Computed values

Compound; Symmetry; Theory; SOC-corrected r2SCAN band gap [eV]
Ba₄N₂IBr; R-3m; r²SCAN + SOC; 1.27
Hf₂YLiN₄; Cmcm; r²SCAN + SOC; 0.51
Fr2AgAuCl6; I4/mmm; r²SCAN + SOC; 0.60
CdLiK₂Br₅; Cmc2₁; r²SCAN + SOC; 3.43
ZnInAlTe2Se2; P1; r²SCAN + SOC; 1.62
PbAg₂BaF₈; I-4; r²SCAN + SOC; 0.73
V₃LaSr₃O₁₂; Cm; r²SCAN + SOC; 3.79
Al₂Pb₃F₁₂; P2₁/c; r²SCAN + SOC; 5.19
Ba2Ag2HfSe5; C2/m; r²SCAN + SOC; 0.43
InSr₁₁Sb₉; Iba2; r²SCAN + SOC; 1.09
K₂B₄O₉H₄; Pbcn; r²SCAN + SOC; 5.86
Li2TlRhF6; C2/c; r²SCAN + SOC; 2.39
C₂₃H₁₅BrO; P2₁; r²SCAN + SOC; 2.49
C₆H₅N₃O₃; P2₁/c; r²SCAN + SOC; 2.48
CuC₅N₂H₅I; P-1; r²SCAN + SOC; 0.68
Ba₃Li₄P₄; Immm; r²SCAN + SOC; 0.57
C₄H₄AgN₃O₂; Pca2₁; r²SCAN + SOC; 3.83
CaPaO2N; I4/mcm; r²SCAN + SOC; 1.80
PbAg₂GeF₈; P2/m; r²SCAN + SOC; 2.14
C18H26F12HgN2P2S2; P-1; r²SCAN + SOC; 2.97
C₂₂H₃₂N₁₂O₁₀Zn; P-1; r²SCAN + SOC; 3.02
Ag₂O₅S; C2/m; r²SCAN + SOC; 0.09
C₂₀H₁₄O₂; P-1; r²SCAN + SOC; 2.69
NaScMo2O8; P-3m1; r²SCAN + SOC; 4.09